Computed values

PtLa$_4$PS$_2$ in P2/m
functional: HSE06
volume per atom: 26.6 Å³ per atom

Ga$_2$AgBa$_2$O$_6$ in C2/m
functional: r2SCAN
E$_f$: -2.08 eV/atom

rock-salt InN
functional: WC
remark: doubtful: it includes the strain energy of another functional's geometry
E$_f$: 0.00 eV/atom
expt.: InN (P63mc): formation enthalpy = -4.2 kcal/mol (298 K)

Sn$_4$Cu$_2$Ni in R$\bar{3}$m
functional: PBEsol
E$_f$: -0.10 eV/atom